Simulation summary

HSEsol run on AlSb (aluminium antimonide) (space group No. 194), +1% isotropic strain within the (0001) plane (remark: doubtful) finished: energy difference ΔE with respect to the unstrained lattice = 1.905 meV per atom
PET-OMat-S+D3(BJ) (machine-learned potential) run on Al3PAs2 (space group No. 119), ε_biax = +1.6% in the (110) plane, all other strains zero finished: energy difference ΔE with respect to the unstrained lattice = 5.840 meV per atom, mean in-plane stress (negative in compression) = 2.594 GPa
r2SCAN run on ordered In0.25Ga0.75P (space group No. 156), ε_biax = -3.6% in the (10-10) plane, all other strains zero finished: energy difference ΔE with respect to the unstrained lattice = 38.43 meV per atom, mean in-plane stress (negative in compression) = -8.555 GPa
LDA run on ordered Hg0.75Zn0.25S0.25Te0.75 (space group No. 160), ε_biax = +2.4% in the (11-20) plane, all other strains zero finished: energy difference ΔE with respect to the unstrained lattice = 11.54 meV per atom, mean in-plane stress (negative in compression) = 2.465 GPa
PET-OMat-S (machine-learned potential) run on InBNAs (space group R3m), +3% shear strain between [1-100] and [0001] finished: energy difference ΔE with respect to the unstrained lattice = 1.613 meV per atom, shear component of the stress tensor = 1.175 GPa
r2SCAN run on polar orthorhombic hafnium dioxide (space group No. 29), +3.6% shear deformation between [100] and [010] finished: energy difference ΔE with respect to the unstrained lattice = 6.154 meV per atom, shear component of the stress tensor = 4.891 GPa
r2SCAN run on Ca2V2O7 (calcium pyrovanadate) (space group No. 2), under uniaxial strain of +1.5% in the [010] direction finished: energy difference ΔE with respect to the unstrained lattice = 1.101 meV per atom, tension-positive uniaxial stress = 1.774 GPa
PBEsol run on NaAg3HfS4 (space group P-43m), +1.12% shear strain between [001] and [110] finished: energy difference ΔE with respect to the unstrained lattice = 0.094 meV per atom, shear component of the stress tensor = 0.112 GPa
PET-OMat-S (machine-learned potential) run on V2Mn (space group No. 139), ε_biax = -1.5% in the (110) plane, all other strains zero finished: energy difference ΔE with respect to the unstrained lattice = 8.661 meV per atom, mean in-plane stress (negative in compression) = -7.749 GPa
PET-MAD-S 1.6 (machine-learned potential) run on zinc-blende ZnSe, ε_biax = +2% in the (110) plane, all other strains zero finished: energy difference ΔE with respect to the unstrained lattice = 7.930 meV per atom, mean in-plane stress (negative in compression) = 2.662 GPa
PBEsol run on KMgCuS2 (space group P2/c), +1.5% shear strain between [001] and [010] finished: energy difference ΔE with respect to the unstrained lattice = 0.259 meV per atom, shear component of the stress tensor = 0.241 GPa
PBEsol+D3 run on MgZn2N2 (space group No. 164), +1% isotropic strain within the (0001) plane finished: energy difference ΔE with respect to the unstrained lattice = 2.271 meV per atom, mean in-plane stress (negative in compression) = 3.186 GPa